Computed values

Within HSE06, HfOBr2 (space group Immm) is found to have a calculated smallest direct gap of 3.54 eV.
Within r²SCAN, with independent particles, La2Pd10PtGa3Th4O10 (space group Cmcm) (gap: HSE06, wavelength: 193, period: 100, width: 30, height: 150) is found to have an index of refraction of the film at 193 nm of 2.18 and a k_film(193 nm) of 1.14.
ReMn₂CuSi₅ (rhenium manganese copper silicide) (space group #8) (spin-unpolarized) was studied in r2SCAN, where its density equals 7.86 g/cm³ and its energy of cohesion equals 4.81 eV per atom.
Within r²SCAN+U, Fe3O5 (space group C2/c) is found to have a shear modulus of 78 GPa and a Young modulus of 204 GPa.
Within r²SCAN+U, Cs₂CuAuO₂ (cesium copper gold oxide) (space group #136) (temperature: 300) is found to have a phonon thermal conductivity κph in the direction where it is highest, from the Boltzmann equation with r2SCAN+U at 300 K of 1.19 W m⁻¹ K⁻¹, an orientation-averaged κph at 300 K with all elements monoisotopic (Boltzmann transport, r2SCAN with a Hubbard U correction) of 1.09 W m⁻¹ K⁻¹, a Γ_4ph/Γ_total of heat-carrying phonons at 300 K (r2SCAN+U, BTE) of 10.0 %, a mean free path at which the normalized cumulative κph reaches 0.5 at 300 K in r²SCAN+U BTE calculations of 15.7 nm, a BTE-calculated LTC along the a axis at 300 K using r2SCAN+U of 1.03 W m⁻¹ K⁻¹ and a lattice contribution to the thermal conductivity along b at 300 K (Peierls–Boltzmann equation, r2SCAN with a Hubbard U correction) of 1.03 W m⁻¹ K⁻¹.
Within r2SCAN, the Pb₂SnGeTe₄(011̄8) surface (space group #160) is found to have a surface energy per unit area of 0.21 J m⁻².
Within r2SCAN, the (114) face of PdCu₃Be₄ intermetallic (space group #139) is found to have a surface energy per unit area of 1.85 J m⁻².
Within r²SCAN+rVV10, the (112) face of Hf₂Ge₃ (hafnium germanide) (space group #59) is found to have a work function of 4.36 eV.
Within r2SCAN, LiScTiB₆ (lithium scandium titanium boride) (space group #183) is found to have a calculated E_gap of 0.00 eV.
Pb₂TeI₂ (space group #166) (scheme: MBD-FI, parts: layers) was studied in HSE06+MBD-FI (on r²SCAN+rVV10's structures), where its HSE06 exfoliation energy per unit area with many-body dispersion (MBD-FI) equals 8.1 meV/Å².
Within r²SCAN+rVV10, MgRhBi intermetallic (space group #62) is found to have a calculated E_gap of 0.00 eV.
Within r²SCAN+rVV10, ZnB₂Se₄ (space group #7) is found to have a ΔEf of -0.34 eV per atom.
Ag4MoO4 (space group I-4) (carriers: holes) was studied in HSE06 with spin-orbit coupling where it matters, at 300 K, where its valence-band DOS effective mass md* from HSE06 equals 0.62 m0.
The (10-10) surface of ZnIn22SnO32 (space group R3m) was studied in r²SCAN+rVV10 (remark: perhaps lowered by a distortion), where its surface energy per unit area equals 0.85 J m⁻².
Within Boltzmann equation in r²SCAN, Na₇BiMg₂HgTeO₁₂ (space group #5) is found to have a relative coherence contribution to the lattice thermal conductivity at 300 K (BTE, r2SCAN) of 20.37 %, an anisotropy factor κ_lat(max)/κ_lat(min) at T = 300 K from the BTE with the r2SCAN meta-GGA of 2.32, a lowest directional κL at 300 K (r2SCAN, phonon BTE) of 1.17 W m⁻¹ K⁻¹, a mean relative phonon linewidth at 300 K (r2SCAN) of 3.0 % and an avg. lattice thermal conductivity (LTC) at 300 K with the r2SCAN meta-GGA of 2.1 W m⁻¹ K⁻¹.
Within r2SCAN, indium monoxide (space group #61) is found to have a Fröhlich polaron coupling constant αe of conduction-band electrons of 0.89, a large electron polaron binding energy of 39.1 meV, a mp* (large electron polaron) of 0.211 m0, a hole Fröhlich coupling constant α of 1.69, a large-polaron binding energy Ep (holes) of 74.2 meV and a mode-averaged longitudinal polar-optical phonon energy of 44 meV.